Co2Sc5 (110) [No. 15], 10.8 Å film
functional: r²SCAN
workfunction: 3.13 eV

BaPdP [P-6m2], (11-20) surface, 6.2 Å film
functional: optPBE-vdW
workfunction: 3.14 eV

NiPt6Mn2 (001) [No. 69], 11.6 Å film
functional: r²SCAN
remark: not the ground state
workfunction: 5.05 eV

FePt2Au, (11-20) film, about 8 Å thick, with Ag for the outermost Au
functional: DFT-LDA
workfunction: 4.82 eV

AuMn4C2As (11-20) [No. 187], 4.4 Å film
functional: r²SCAN
workfunction: 4.66 eV

AuNi2Pt3 (110) [No. 123], 5.8 Å film
functional: DFT-LDA
workfunction: 5.66 eV

Ga2NiSc (001) [No. 63], 9.6 Å film
functional: HSE
workfunction: 4.20 eV

Mo2W3 (010) [No. 69], 6.7 Å film
functional: GGA-PBEsol
workfunction: 4.90 eV